Within GGA-PBEsol, Al2HgZnSr [Cmcm] is found to have a formation energy of -0.34 eV per atom.
Within HSE, Sn2ZrHfTe8 [I-4m2] is found to have an atomic volume of 34.7 A^3/atom.
PtRbO6I [P312] was studied in GGA-PBEsol, where its static relative permittivity equals 7.3.
As measured, unstrained AlTi2N (MAX phase, P63/mmc) has a band gap of 0 eV (a metal, no gap). Within rVV10, AlTi2N MAX phase (+2% axial strain along [1-100] at fixed cross-section) is found to have a calculated VBM–CBM gap of 0.00 eV.
SnCaN2 [I-42d] was studied in r2SCAN+D3(BJ)-ATM, where its lowest zone-center optical phonon frequency (negative if imaginary) equals 156.5 cm^-1, its average high-frequency dielectric constant equals 5.773 and its direction-averaged n(0) equals 2.403.
Within LDA, YRuGa [P-6m2] is found to have a formation energy of -0.46 eV per atom.
Within r2SCAN+D3(BJ)-ATM, half-Heusler PtTiGe is found to have a lowest zone-center optical phonon frequency (negative if imaginary) of 200.1 cm^-1, an average high-frequency dielectric constant of 17.32, a direction-averaged n(0) of 4.162 and a Δn (ne − no) of 0.000.
Within HSE, Y2FeZnC [P4/mmm] (+2.4% uniaxial strain along [110]) is found to have a lowest zone-center optical phonon frequency (negative if imaginary) of 55.34 cm^-1.